Q: What does DFT-LDA give for LaNbO4 in Cmc21?
A: The formation energy is -3.43 eV per atom.

Task: estimate the GGA-PBEsol result for ordered Zn0.5Cd0.5S0.5Se0.5 in Cm (under biaxial strain of +0.5% in the (001) plane) (remark: without LO-TO splitting).
Answer: maximum zone-center phonon frequency (no LO-TO splitting) 298 1/cm

Q: What does GGA-PBEsol give for AgBaSi6 in P4/mmm?
A: The crystallographic density Dx is 4.502 g/cc, the mean nearest-neighbour distance is 2.561 Å, the a-axis lattice constant is 4.731 Å, the c lattice constant is 6.817 Å and the average of the 5 shortest interatomic distances from the Si site is 2.551 Å.

Q: What does r²SCAN give for Sc2GeTe in P63/mmc?
A: The V/N is 23.4 Å³ per atom.

Q: What does BLYP give for Hf2NaN3 in P-3m1 (under biaxial strain of +1% in the (0001) plane)?
A: The lowest ω_opt(Γ) (< 0 if imaginary) is 56.97 1/cm.

Task: estimate the DFT-LDA result for Rh2YB2C in I4/mmm.
Answer: theoretical bandgap 0.00 eV

Q: What does HSE give for BiTl3S4 in I4/mmm?
A: The V/N is 25.5 Å³ per atom.

Task: estimate the PBEsol+D3(BJ)-ATM result for TaCsF6 in Fm-3m.
Answer: B0 13 GPa

Task: estimate the r²SCAN result for Al2Ru3W in P4/mmm.
Answer: N(E) within ~0.2 eV of EF 0.494 states/eV per atom

Q: What does r²SCAN give for NbZr5C2N4 in P-6m2?
A: The phonon resistivity ρph perpendicular to c at T = 300 K is 29.82 μΩ cm, the phonon contribution to the c-axis resistivity at 300 K is 33.24 μΩ cm, the EPC constant λ is 0.299 and the electronic mean free path at T = 300 K is 8.875 nm.

Q: What does HSE give for Sn2Ti3Zr3P in P-62m?
A: The V/N is 19.1 Å³ per atom.

Task: estimate the r²SCAN result for Hf2Ti2CN3 in Imm2 (keeping the Ti2Nb2CN3 lattice).
Answer: EPC constant λ 0.518 and electronic mean free path at T = 300 K 5.933 nm